DFT results

HSE06 predicts that Au on Si's site in α-quartz SiO2 (space group P3221) (charge +1, spin 1, about C1 symmetry, nucleus: O with 2 Si at 1.59 to 1.63 Å, 4.06 Å from the atom with the most spin) has an isotropic hyperfine parameter a for ¹⁷O of -1.97 MHz, a ¹⁷O anisotropic HFCC A_aniso (A∥ = A_iso + 2A_aniso) of -4.81 MHz, a quadrupolar coupling constant χ of oxygen-17 of -4.72 MHz, an asymmetry parameter of the electric-field-gradient (EFG) tensor of 0.15, a spin density integrated over the atom's Voronoi cell of 0.052 electrons and a spin-up minus spin-down s occupation in the atom's PAW sphere of 0.001 electrons.
PBEsol on HSE06 geometries predicts that the nickel interstitial (Ni_i) in baddeleyite-type HfO2 (charge +1, spin 1/2, about Ci symmetry, nucleus: O with 4 Hf at 2.14 to 2.28 Å, 2.68 Å from the atom with the most spin, mean of 2 alike) has an isotropic hyperfine parameter a for ¹⁷O of 2.94 MHz, a ¹⁷O anisotropic HFCC A_aniso (A∥ = A_iso + 2A_aniso) of -0.26 MHz, a quadrupolar coupling constant χ of oxygen-17 of -0.88 MHz and a spin density integrated over the atom's Voronoi cell of -0.004 electrons.
DD-PBE0 on HSE06 geometries predicts that Cr on Al's site in α-Al2O3 (space group R-3c) (charge 0, spin 3/2, about C3 symmetry, nucleus: O with 3 Al at 1.85 to 1.99 Å and 1 Cr at 1.99 Å, 1.99 Å from the atom with the most spin, mean of 3 alike) has an isotropic hyperfine parameter a for ¹⁷O of 1.56 MHz, a ¹⁷O anisotropic HFCC A_aniso (A∥ = A_iso + 2A_aniso) of 1.06 MHz, a quadrupolar coupling constant χ of oxygen-17 of 2.47 MHz and a spin density integrated over the atom's Voronoi cell of 0.014 electrons.
PBEsol on HSE06 geometries gives a silver-for-zinc substitution (Ag_Zn) in ZnO (charge 0, spin 1/2, about C3v symmetry, nucleus: O with 4 Zn at 1.97 Å, 4.96 Å from the atom with the most spin, mean of 3 alike) an isotropic hyperfine parameter a for ¹⁷O of -2.45 MHz, a ¹⁷O anisotropic HFCC A_aniso (A∥ = A_iso + 2A_aniso) of -2.42 MHz, a quadrupolar coupling constant χ of oxygen-17 of -0.18 MHz and a spin density integrated over the atom's Voronoi cell of 0.015 electrons.